At the transition-state theory with Eckart tunneling on r2SCAN-D4//ωB97X-D3(BJ) level, the bimolecular gas-phase abstraction step SiH₃ + WO₂Cl₂ → SiH₃Cl + WO₂Cl (remark: not checked against measurements; overstated, as the saddle lies below the reactants; strong spin-orbit coupling is left out) shows a common logarithm of the high-pressure limiting rate coefficient in cm³ molecule⁻¹ s⁻¹ at 100 °C of -12.9, a common logarithm of the high-pressure limiting rate coefficient in cm³ molecule⁻¹ s⁻¹ at 200 °C of -13.1, a common logarithm of the high-pressure limiting rate coefficient in cm³ molecule⁻¹ s⁻¹ at 300 °C of -13.1 and a common logarithm of the high-pressure limiting rate coefficient in cm³ molecule⁻¹ s⁻¹ at 400 °C of -13.1.

According to transition-state theory with Eckart tunneling on ωB97M-V//ωB97X-D3(BJ), the gas-phase abstraction Rh(acac)(cod) + OH → Rh(CH3C(O)CHC(CH2)O)(cod) + H2O (acac: acetylacetonate, cod: 1,5-cyclooctadiene) (remark: not checked against measurements; part of the path wasn't followed, so the barrier may be higher; overstated, as the saddle lies below the reactants) has a common logarithm of the high-pressure limiting rate coefficient in cm³ molecule⁻¹ s⁻¹ at 100 °C of -12.4, a common logarithm of the high-pressure limiting rate coefficient in cm³ molecule⁻¹ s⁻¹ at 200 °C of -12.7, a common logarithm of the high-pressure limiting rate coefficient in cm³ molecule⁻¹ s⁻¹ at 300 °C of -12.9 and a common logarithm of the high-pressure limiting rate coefficient in cm³ molecule⁻¹ s⁻¹ at 400 °C of -13.0.

According to transition-state theory with Eckart tunneling on r2SCAN-D4//ωB97X-D3(BJ), the gas-phase addition MoO2I2 + BH3 → MoH(O)(BH2O)I2 (remark: not checked against measurements; in ωB97M-V at 300 °C it's limited by collisions, so only an upper bound; one step's saddle wasn't found in DFT; overstated, as the saddle lies below the reactants; may be far slower at low pressure) has a common logarithm of the high-pressure limiting rate coefficient in cm³ molecule⁻¹ s⁻¹ at 100 °C of -9.2, a common logarithm of the high-pressure limiting rate coefficient in cm³ molecule⁻¹ s⁻¹ at 200 °C of -9.2, a common logarithm of the high-pressure limiting rate coefficient in cm³ molecule⁻¹ s⁻¹ at 300 °C of -9.2 and a common logarithm of the high-pressure limiting rate coefficient in cm³ molecule⁻¹ s⁻¹ at 400 °C of -9.3.

According to transition-state theory with Eckart tunneling on PW6B95-D3(BJ)//ωB97X-D3(BJ) (ωB97X-V for some structures), the protonolysis reaction WCl₆(g) + CH₃OH(g) → W(CH₃O)Cl₅(g) + HCl(g) (remark: the same calculation in ωB97M-V missed its lab check on rates; part of the path wasn't followed, so the barrier may be higher) has a common logarithm of the high-pressure limiting rate coefficient in cm³ molecule⁻¹ s⁻¹ at 100 °C of -23.7, a common logarithm of the high-pressure limiting rate coefficient in cm³ molecule⁻¹ s⁻¹ at 200 °C of -21.6, a common logarithm of the high-pressure limiting rate coefficient in cm³ molecule⁻¹ s⁻¹ at 300 °C of -20.1 and a common logarithm of the high-pressure limiting rate coefficient in cm³ molecule⁻¹ s⁻¹ at 400 °C of -19.1.

According to transition-state theory with Eckart tunneling on PW6B95-D3(BJ)//ωB97X-D3(BJ), the gas-phase protolysis SiH2Cl2 + CH3OH → SiHCl2OCH3 + H2 (remark: the same calculation in ωB97M-V missed its lab check on rates) has a common logarithm of the high-pressure limiting rate coefficient in cm³ molecule⁻¹ s⁻¹ at 100 °C of -29.4, a common logarithm of the high-pressure limiting rate coefficient in cm³ molecule⁻¹ s⁻¹ at 200 °C of -26.3, a common logarithm of the high-pressure limiting rate coefficient in cm³ molecule⁻¹ s⁻¹ at 300 °C of -24.2 and a common logarithm of the high-pressure limiting rate coefficient in cm³ molecule⁻¹ s⁻¹ at 400 °C of -22.7.

According to transition-state theory with Eckart tunneling on PBE0-D3(BJ)//ωB97X-D3(BJ), the gas-phase reaction Al(CH3CH(CH3)O)(CH3)2 + Si(OH)(CH3)(OSiH3)2 → Al(OSi(CH3)(OSiH3)2)(CH3CH(CH3)O)(CH3) + CH4 (second reactant: a molecular model of a silanol beside a methyl; surface modeled: a low-k organosilicate) (remark: not checked against measurements; overstated, as the saddle lies below the reactants) has a common logarithm of the high-pressure limiting rate coefficient in cm³ molecule⁻¹ s⁻¹ at 100 °C of -12.8, a common logarithm of the high-pressure limiting rate coefficient in cm³ molecule⁻¹ s⁻¹ at 200 °C of -14.0, a common logarithm of the high-pressure limiting rate coefficient in cm³ molecule⁻¹ s⁻¹ at 300 °C of -14.8 and a common logarithm of the high-pressure limiting rate coefficient in cm³ molecule⁻¹ s⁻¹ at 400 °C of -15.2.

At the transition-state theory with Eckart tunneling on PW6B95-D3(BJ)//ωB97X-D3(BJ) level, the gas-phase reaction of Ru(dmbd)(CO)₂ with SiH₂Cl₂ yielding Ru(SiH₂Cl)(dmbd)Cl(CO)₂ via oxidative addition (dmbd: 2,3-dimethylbutadiene) (remark: the same calculation in ωB97M-V missed its lab check on rates; part of the path wasn't followed, so the barrier may be higher; overstated, as the saddle lies below the reactants; may be far slower at low pressure) shows a common logarithm of the high-pressure limiting rate coefficient in cm³ molecule⁻¹ s⁻¹ at 100 °C of -15.6, a common logarithm of the high-pressure limiting rate coefficient in cm³ molecule⁻¹ s⁻¹ at 200 °C of -15.7, a common logarithm of the high-pressure limiting rate coefficient in cm³ molecule⁻¹ s⁻¹ at 300 °C of -15.8 and a common logarithm of the high-pressure limiting rate coefficient in cm³ molecule⁻¹ s⁻¹ at 400 °C of -15.8.

At the transition-state theory with Eckart tunneling on PBE0-D3(BJ)//ωB97X-D3(BJ) level, the bimolecular gas-phase abstraction step CH₃ + Al(C₂H₅)₃ → CH₄ + Al(C₂H₄)(C₂H₅)₂ shows a common logarithm of the high-pressure limiting rate coefficient in cm³ molecule⁻¹ s⁻¹ at 100 °C of -16.6, a common logarithm of the high-pressure limiting rate coefficient in cm³ molecule⁻¹ s⁻¹ at 200 °C of -15.9, a common logarithm of the high-pressure limiting rate coefficient in cm³ molecule⁻¹ s⁻¹ at 300 °C of -15.4 and a common logarithm of the high-pressure limiting rate coefficient in cm³ molecule⁻¹ s⁻¹ at 400 °C of -15.0.

According to transition-state theory with Eckart tunneling on PBE0-D3(BJ)//ωB97X-D3(BJ), the gas-phase addition Mo((CH3)3CN)2(N(CH3)2)2 + NH3 → Mo((CH3)3CNH)((CH3)3CN)(N(CH3)2)2(NH2) (remark: not checked against measurements; may be far slower at low pressure) has a common logarithm of the high-pressure limiting rate coefficient in cm³ molecule⁻¹ s⁻¹ at 100 °C of -28.8, a common logarithm of the high-pressure limiting rate coefficient in cm³ molecule⁻¹ s⁻¹ at 200 °C of -25.9, a common logarithm of the high-pressure limiting rate coefficient in cm³ molecule⁻¹ s⁻¹ at 300 °C of -24.0 and a common logarithm of the high-pressure limiting rate coefficient in cm³ molecule⁻¹ s⁻¹ at 400 °C of -22.5.

At the transition-state theory with Eckart tunneling on r2SCAN-D4//ωB97X-D3(BJ) level, the gas-phase reaction Hf(CH3)2Cp2 + SiH(OSiH3)3 → HfH(CH3)2Cp + Si(OSiH3)3(cyclo[CHCHCHCHCH]) (second reactant: a molecular model of a hydride; surface modeled: silica) (remark: not checked against measurements; another of the model's groups binds in the highest saddle, which may lie too low) shows a common logarithm of the high-pressure limiting rate coefficient in cm³ molecule⁻¹ s⁻¹ at 100 °C of -40.0, a common logarithm of the high-pressure limiting rate coefficient in cm³ molecule⁻¹ s⁻¹ at 200 °C of -35.2, a common logarithm of the high-pressure limiting rate coefficient in cm³ molecule⁻¹ s⁻¹ at 300 °C of -32.0 and a common logarithm of the high-pressure limiting rate coefficient in cm³ molecule⁻¹ s⁻¹ at 400 °C of -29.7.

At the transition-state theory with Eckart tunneling on r2SCAN-D4//ωB97X-D3(BJ) level, the gas-phase abstraction Rh(Me-amd)(CO)2 + H → Rh(CH3NC(CH3)NCH2)(CO)2 + H2 (Me-amd: N,N'-dimethylacetamidinate) (remark: not checked against measurements) shows a common logarithm of the high-pressure limiting rate coefficient in cm³ molecule⁻¹ s⁻¹ at 100 °C of -9.1, a common logarithm of the high-pressure limiting rate coefficient in cm³ molecule⁻¹ s⁻¹ at 200 °C of -9.4, a common logarithm of the high-pressure limiting rate coefficient in cm³ molecule⁻¹ s⁻¹ at 300 °C of -9.6 and a common logarithm of the high-pressure limiting rate coefficient in cm³ molecule⁻¹ s⁻¹ at 400 °C of -9.7.

At the transition-state theory with Eckart tunneling on ωB97M-V//ωB97X-D3(BJ) level, the gas-phase silylation reaction RhCl(CO)₂ + SiH₂Cl₂ → Rh(SiHCl₂)(CO)₂ + HCl (remark: not checked against measurements; a lower saddle may exist) shows a common logarithm of the high-pressure limiting rate coefficient in cm³ molecule⁻¹ s⁻¹ at 100 °C of -15.0, a common logarithm of the high-pressure limiting rate coefficient in cm³ molecule⁻¹ s⁻¹ at 200 °C of -14.9, a common logarithm of the high-pressure limiting rate coefficient in cm³ molecule⁻¹ s⁻¹ at 300 °C of -14.8 and a common logarithm of the high-pressure limiting rate coefficient in cm³ molecule⁻¹ s⁻¹ at 400 °C of -14.7.